Calculated properties

r2SCAN run on Ca2UHfN4 (P2/m) finished: mean Bader basin volume (Ca) = 12.1 Å³, mean Bader basin volume (U) = 16.6 Å³, mean Bader basin volume (Hf) = 11.3 Å³, mean Bader basin volume (N) = 15.0 Å³
r2SCAN run on NdPtSn (P-62m) finished: electrons per atom (filled shells, Sn 5p) = 2.8, band centre from the Fermi level (filled shells, Sn 5p) = -3.14 eV
r2SCAN+rVV10 run on Co2Se2ICl (Pmm2) finished: field gradient Vzz (I) = -39.8 ×10²¹ V/m², field gradient's asymmetry (I) = 0.04, quadrupole coupling size (I) = 662 MHz, highest NQR line (I) = 199 MHz, field gradient Vzz (Cl) = -12.5 ×10²¹ V/m², field gradient's asymmetry (Cl) = 0.40
r2SCAN run on Ni2RuPtAl4 (R-3m) finished: colour CIELAB (L*) = 76, colour CIELAB (a*) = 6, colour CIELAB (b*) = 12, colour CIELAB (C*) = 13